Q: What does TASK give for an O vacancy near the interface of nitrided SiO2 on 4H-SiC(11-20) (5.3 Å into the amorphous SiO2 from interface 1, at a site bonded to 2 Si) (remark: one site in one model; one charge is only metastable; the same calculation in HSE06 missed its lab check)?
A: The (+2/+1) charge transition level above the VBM of 4H-SiC is -0.53 eV, the (+2/0) charge transition level above the VBM of 4H-SiC is -0.86 eV and the (+1/0) charge transition level above the VBM of 4H-SiC is -1.19 eV.